First-principles data

Formula	Method	Remark	Ta–I distance in the transition state, breaking bond [Å]	Transition-state imaginary-mode wavenumber with immobile slab atoms, sign dropped [1/cm]	net Bader charge on the adsorbate in the activated complex [e]	Zero-point energy correction to the forward activation energy [eV]
elementary step Ta(NH2)(HI)I3(ad) → Ta(NH2)I3(ad) + HI(ad) on ε-TaN(10-11) terminated by N atoms	rev-vdW-DF2	further bonds break past the saddle	3.98	17	-0.40	-0.01